formula  system  method  remark  result
a Ga dangling bond (backed by three N) with added S near the interface of SiO2 on the polar faces of GaN  0.7 Å into the GaN from interface 1, the Ga face, (0001), of GaN against SiO2  HISS  one site in one model; a metastable level in HSE06; a lower structure may be missing; the passivant doesn't stay bonded at the defect; the defect moves or rebonds away from this site; its rebonding leaves an atom further out short of a bond; its depth differs with its charge; the same calculation in HSE06 missed its lab check  thermodynamic charge-state transition energy (+5/+4) from the valence band top of GaN 2.60 eV
H interstitial at Si3N4/polar GaN interfaces  2.3 Å into the GaN from interface 1, the Ga face, (0001), of GaN against Si3N4, bonded to 1 N at charge +1, bonded to 2 Ga at charge -1  r2SCAN  one site in one model; one charge is only metastable; the same calculation in HSE06 missed its lab check  thermodynamic charge-state transition energy (+1/0) from the valence band top of GaN 3.07 eV
a Ga vacancy with added 2 H near the interface of Al2O3 on GaN(0001)  3.4 Å into the GaN from interface 1, the Ga face, (0001), of GaN against Al2O3  r2SCAN  one site in one model; a metastable level in HSE06; the same calculation in HSE06 missed its lab check  thermodynamic charge-state transition energy (0/-1) from the valence band top of GaN 0.60 eV
nitrogen vacancy with added hydrogen near the interface of pseudomorphic Al0.25Ga0.75N on GaN(0001)  1.0 Å into the Al0.25Ga0.75N from interface 1, the Ga face, (0001), of GaN against Al0.25Ga0.75N  TASK  one site in one model; a metastable level in HSE06; the passivant doesn't stay bonded at the defect; the same calculation in HSE06 missed its lab check  thermodynamic charge-state transition energy (+2/+1) from the valence band top of GaN 2.19 eV